Computed values

Ba3TaAs3Te (P6322), no spin by DFT (r2SCAN) => formation energy per atom -1.3 eV atom⁻¹
LaCl$_{2}$F (P6$_{3}$/mmc) by optB86b-vdW => formation energy per atom -3.2 eV atom⁻¹
La2NiO3F2 (Cccm) by DFT-PBE => formation energy per atom -2.9 eV atom⁻¹
CuRu$_{2}$O$_{6}$ (P4$_{2}$/mnm) by DFT (r2SCAN) => formation energy per atom -1.0 eV atom⁻¹
ThCoAsH$_{2}$ (P$\bar{6}$m2) by r2SCAN+rVV10 => formation energy per atom -0.7 eV atom⁻¹
ZrVAs (Pnma) by DFT-PBE => formation energy per atom -0.9 eV atom⁻¹
SrRhAl$_{4}$Si$_{2}$ (P4/mmm), spin polarisation off by DFT-PBE => formation energy per atom -0.5 eV atom⁻¹
Eu$_{2}$H$_{3}$S$_{3}$Cl (Pm) by r2SCAN+rVV10 => formation energy per atom -1.3 eV atom⁻¹
zinc-blende ZnO by r2SCAN+rVV10 => formation energy per atom -1.7 eV atom⁻¹; vs experiment: ZnO (hexagonal, P63mc): formation enthalpy = -1.816 eV/atom (298 K)
NiRhO(AsO$_{4}$) (C2/c) by r2SCAN+U => formation energy per atom -1.2 eV atom⁻¹
ordered Sr$_{0.5}$Ca$_{0.5}$F$_{2}$ (P4/mmm) by DFT (r2SCAN) => formation energy per atom -4.2 eV atom⁻¹
K2AgCoF6 (P21/c) by r2SCAN+rVV10 => formation energy per atom -2.4 eV atom⁻¹
Ca2RhIrO6 (C2/m) by DFT (r2SCAN) => formation energy per atom -1.9 eV atom⁻¹
TaNb2S6 (R-3m) by r2SCAN+D3 => formation energy per atom -1.2 eV atom⁻¹
ScPtBe (Pnma), spin polarisation off by DFT (r2SCAN) => formation energy per atom -1.0 eV atom⁻¹
TlScS$_{2}$ (P6$_{3}$/mmc) by hybrid DFT (HSE06) => formation energy per atom -1.5 eV atom⁻¹
Mn2FeH5 (I4mm) by DFT (r2SCAN) => formation energy per atom 0.0 eV atom⁻¹
TcOCl$_{2}$ (Immm) by r2SCAN+rVV10 => formation energy per atom -1.2 eV atom⁻¹
Cu$_{2}$O (Fd$\bar{3}$m) by DFT (r2SCAN) => formation energy per atom -0.3 eV atom⁻¹; vs experiment: Cu2O (cubic, Pn-3m): formation enthalpy = -166.7 kJ/mol (298 K)
BaAu2SnS4 (C2221) by r2SCAN+rVV10 => formation energy per atom -0.9 eV atom⁻¹
BaCaPb (Pnma) by hybrid DFT (HSE06) => formation energy per atom -0.7 eV atom⁻¹
Eu$_{2}$BeGe$_{3}$ (P6/mmm) by DFT (r2SCAN) => formation energy per atom -0.6 eV atom⁻¹
double perovskite Ba$_{2}$NiWO$_{6}$ by r2SCAN+U => formation energy per atom -2.6 eV atom⁻¹
SrCaAgZn (F$\bar{4}$3m) by DFT (r2SCAN) => formation energy per atom -0.2 eV atom⁻¹